Calculated properties

rev-vdW-DF2 run on the reaction BC* → B* + C* on Rh(111) finished: transition-state B–C bond length for the bond being broken = 2.11 Å, imaginary frequency of the transition state (magnitude, rigid slab) = 346 1/cm, transition-state net Bader charge of the adsorbate = 0.03 e, ZPE correction to E_a,fwd = -0.03 eV
rev-vdW-DF2 run on C–B bond scission in BC* to give C* and B* on Si-terminated TaSi2(10-12) finished: transition-state B–C bond length for the bond being broken = 2.15 Å, imaginary frequency of the transition state (magnitude, rigid slab) = 184 1/cm, transition-state net Bader charge of the adsorbate = -3.07 e, ZPE correction to E_a,fwd = -0.04 eV